Simulation summary

Within DFT (r2SCAN), PdRh6Mn [P4/mmm] is found to have a nearest-neighbour bond length d(Mn–Rh) of 2.67 Å, a shortest Rh–Rh bond length of 2.67 Å and a nearest-neighbour bond length d(Rh–Pd) of 2.69 Å.
NiV4S8 [P63/mmc] was studied in DFT (r2SCAN), where its largest sphere-integrated spin magnetic moment equals 1.23 μ_B and its ΔE (lowest non-altermagnetic order minus lowest altermagnetic order) equals -13 meV per magnetic atom.
Within r²SCAN+U, WVPbO6 [C2] is found to have a hole eff. mass (10° from [10−1]) of 2.3 m₀, a hole eff. mass (7° from [101]) of 3.4 m₀ and a hole mass along the b-axis of 8.6 m₀.
Zn8MoTa3 [P3m1] was studied in DFT (r2SCAN), where its electric field gradient (EFG) V_zz at molybdenum nuclei equals -1.29 ×10²¹ V/m², its η_Q(Mo) equals 0.00, its magnitude of the Mo quadrupole coupling constant equals 0.686 MHz and its highest Mo NQR frequency equals 0.206 MHz.
EuRa6Cl2F12 [P-6] was studied in DFT (r2SCAN), where its electric field gradient (EFG) V_zz at europium nuclei equals 12.1 ×10²¹ V/m², its η_Q(Eu) equals 0.00, its magnitude of the Eu quadrupole coupling constant equals 265 MHz and its highest Eu NQR frequency equals 79.5 MHz.
Within DFT (r2SCAN), Au2AgPt [P4/mmm] is found to have a g(E_F) of 0.39 per eV per atom.
Within r²SCAN+rVV10, In2AuAgSe4 [I-42m] is found to have a number of 5p electrons per indium atom in filled states of 1.5, a number of 4p electrons per selenium atom in filled states of 4.6 and a centre of gravity of the occupied Se 4p states with respect to the Fermi energy of -3.38 eV.
Pd3Sc5 [P63/mcm] was studied in DFT (r2SCAN), where its average Sc Bader charge equals 1.36 e and its average Pd Bader charge equals -2.18 e.
Within DFT (r2SCAN), TiSn(BO3)2 [R-3] is found to have an electron band mass of 4.70 m₀.
Within r²SCAN+rVV10 shifted to the HSE06 gap, ScTlRb2Br6 [R-3] is found to have a n_o(589 nm) of 1.93 and a refractive index along the c axis at 589 nm of 1.89.
Within DFT (r2SCAN), Al2Zn2ScLa [P-3m1] (remark: metallic, and in good metals electrons carry most of the heat) is found to have a K/G of 1.31, a longitudinal acoustic velocity of 5.53 km s⁻¹, a v_t of 3.40 km s⁻¹, an average speed of sound of 3.75 km s⁻¹, a θ_D of 406 K and an amorphous limit of the lattice thermal conductivity of 0.91 W/(m·K).
Within DFT (r2SCAN), HfMnCu2S4 [I-42m] is found to have an electron band mass of 1.50 m₀.
Within DFT (r2SCAN), SnIrHo [P-62m] is found to have a bulk modulus of 133 GPa.
Within r²SCAN+SOC, In2CuAgTe4 [I-4] is found to have a r²SCAN energy gap with spin-orbit interaction of 0.29 eV.
Cu3O2H2F4 [P21/c] was studied in r²SCAN+U, where its nearest-neighbour bond length d(O–H) equals 0.98 Å, its nearest-neighbour bond length d(H–F) equals 1.71 Å, its nearest-neighbour bond length d(Cu–F) equals 1.91 Å and its nearest-neighbour bond length d(Cu–O) equals 1.94 Å.
Within DFT (r2SCAN), YTa6Sn6 [P6/mmm] is found to have a resistivity–mean free path product along the worst axis of 83.9 ×10⁻¹⁶ Ω m².